DFT results

When a vacant Ga site in GaHg2AgS4 in I-42m is calculated with hybrid DFT (HSE06) (remark: further charges may be stable), the E(3+/+) - E_VBM is 0.76 eV, the E_CBM - E(3+/+) is 0.43 eV, the E(+/-) - E_VBM is 0.91 eV and the E_CBM - E(+/-) is 0.28 eV.

We ran hybrid DFT (HSE06) on a Nb-for-Sn substitution in 1T-SnSe2 in P-3m1 and found that its E(+/0) - E_VBM is 0.65 eV and its E_CBM - E(+/0) is 0.65 eV.

We ran DD-RSH-CAM on a vacant S site in GeS2 in P42/nmc and found that its E(0/-) - E_VBM is 1.90 eV, its E_CBM - E(0/-) is 0.91 eV, its E(-/2-) - E_VBM is 2.65 eV and its E_CBM - E(-/2-) is 0.16 eV.

When a Li-for-Zn substitution in ZnMgSe2 in Cm (site at 0.75 0 0.25, multiplicity 2, Wyckoff letter a) is calculated with r2SCAN+rVV10 with HSE06 band edges (remark: further charges may be stable), the E(0/-) - E_VBM is 0.66 eV and the E_CBM - E(0/-) is 2.33 eV.

When interstitial P in MgSiP2 in Pna21 is calculated with r2SCAN with HSE06 band edges (remark: further charges may be stable), the E(0/-) - E_VBM is 1.22 eV and the E_CBM - E(0/-) is 1.33 eV.

We ran hybrid DFT (HSE06) on a vacant S site in Ag5YSr2S6 in C2/m (on the 4i (0.16, 0, 0.11) site) and found that its E(2+/0) - E_VBM is 0.63 eV, its E_CBM - E(2+/0) is 1.66 eV, its E(0/-) - E_VBM is 2.28 eV and its E_CBM - E(0/-) is 0.01 eV.

When a complex of a Cl-for-O substitution and a Cu-for-Zn substitution in wurtzite ZnO is calculated with hybrid DFT (HSE06), the E(+/0) - E_VBM is 2.06 eV and the E_CBM - E(+/0) is 0.47 eV.

We ran r2SCAN with HSE06 band edges on a vacant Cu site in CuSrTeF in P4/nmm and found that its E(0/-) - E_VBM is 0.08 eV and its E_CBM - E(0/-) is 2.46 eV.